| crystal | system | method | remark | thermochemical threshold at 0 K [eV] |
|---|---|---|---|---|
| gas-phase dissociative ionization e⁻ + dmap → (CH3)2NCH2C(O)CH3⁺ + H + 2 e⁻ | parent molecule: 1-dimethylamino-2-propoxyl radical | r2SCAN-D4//ωB97X-D3(BJ) | not checked against measurements | 8.19 |
| gas-phase electron-impact dissociative ionization AlH<sub>2</sub>Cl + e⁻ → H⁺ + AlHCl + 2e⁻ | - | CCSD(T)//ωB97X-D3(BJ) | not checked against measurements | 17.18 |
| SiFBrI⁺ formation from gas-phase SiFBr<sub>2</sub>I (e⁻ + SiFBr<sub>2</sub>I → SiFBrI⁺ + Br + 2e⁻) | - | r2SCAN-D4//ωB97X-D3(BJ) | not checked against measurements | 11.61 |
| electron-impact fragmentation of OsO<sub>2</sub>Cl<sub>2</sub> gas into the cation OsOCl<sub>2</sub>⁺ and the atomic anion O⁻ | - | PBE0-D3(BJ)//ωB97X-D3(BJ) | not checked against measurements | 12.37 |
| the gas-phase dissociative electron attachment e⁻ + MnCl(CO)2 → Mn(CO)2⁻ + Cl | - | PBE0-D3(BJ)//ωB97X-D3(BJ) | not checked against measurements; a ground state's spin is unsure | 3.40 |
| the gas-phase dissociative electron attachment e⁻ + NCO → CN + O⁻ | parent molecule: the neutral radical of the isocyanato ligand | ωB97M-V//ωB97X-D3(BJ) | not checked against measurements; unsure, as CCSD(T) disagrees | 4.69 |
| the gas-phase dissociative ionization e⁻ + AlPhCl2 → AlPhCl + Cl⁺ + 2 e⁻ | - | PBE0-D3(BJ)//ωB97X-D3(BJ) | not checked against measurements | 17.97 |
| the gas-phase dissociative ionization e⁻ + InH2(NHtBu) → InH2⁺ + NHtBu + 2 e⁻ | - | B2GP-PLYP-D3(BJ)//ωB97X-D3(BJ) | not checked against measurements | 9.74 |
| electron-impact ion-pair formation from gas-phase HfCl<sub>4</sub>(AsH<sub>3</sub>) producing HfCl<sub>4</sub>⁻ and AsH<sub>3</sub>⁺ | - | r2SCAN-D4//ωB97X-D3(BJ) | not checked against measurements | 8.85 |
| electron-impact ion-pair formation from gas-phase IrCl(CO)<sub>3</sub> producing IrCl(CO)<sub>2</sub>⁻ and CO⁺ | - | CCSD(T)//ωB97X-D3(BJ) | not checked against measurements | 13.33 |
| loss of Br⁻ from GeClBr<sub>3</sub> on gas-phase electron attachment to leave neutral GeClBr<sub>2</sub> | - | r2SCAN-D4//ωB97X-D3(BJ) | not checked against measurements | -0.30 |
| the gas-phase dissociative electron attachment e⁻ + IrS3 → IrS2⁻ + S | - | r2SCAN-D4//ωB97X-D3(BJ) | not checked against measurements | 1.33 |